Simulation summary

| Formula | Symmetry | Case | Functional | Remark | Result |
|---|---|---|---|---|---|
| monoclinic La$_3$Ru$_2$Sn$_3$(100) surface | C2/m | - | r2SCAN | on the LaSn side of (100), next to La and Sn | E$_a$(N$_2$* dissociation, r2SCAN) 0.67 eV; dissociative adsorption barrier of gas-phase N$_2$ (r2SCAN) 0.90 eV; r2SCAN energy of N$_2$ fragments coadsorbed on neighboring sites -0.93 eV |
| orthorhombic Mn$_3$Al$_2$Ge(131) surface | Cmmm | - | r2SCAN | on (131), next to Al and Mn | E$_a$(N$_2$* dissociation, r2SCAN) 1.48 eV; dissociative adsorption barrier of gas-phase N$_2$ (r2SCAN) 1.31 eV; r2SCAN energy of N$_2$ fragments coadsorbed on neighboring sites -0.65 eV; TS energy for N$_2$ bond scission calculated with the r2SCAN meta-GGA 1.312 eV |
| BaRh2Si2 | P21/c | (110) surface | r2SCAN | on (110), next to Ba, Rh and Si | E$_a$(N$_2$* dissociation, r2SCAN) 2.57 eV; dissociative adsorption barrier of gas-phase N$_2$ (r2SCAN) 1.91 eV; r2SCAN energy of N$_2$ fragments coadsorbed on neighboring sites 0.19 eV; TS energy for N$_2$ bond scission calculated with the r2SCAN meta-GGA 1.907 eV |
| orthorhombic Mn$_3$CuAl$_4$(112) surface | Pmmm | - | r2SCAN | on (112), next to Al and Mn | E$_a$(N$_2$* dissociation, r2SCAN) 1.37 eV; dissociative adsorption barrier of gas-phase N$_2$ (r2SCAN) 1.12 eV; r2SCAN energy of N$_2$ fragments coadsorbed on neighboring sites -1.05 eV; TS energy for N$_2$ bond scission calculated with the r2SCAN meta-GGA 1.119 eV |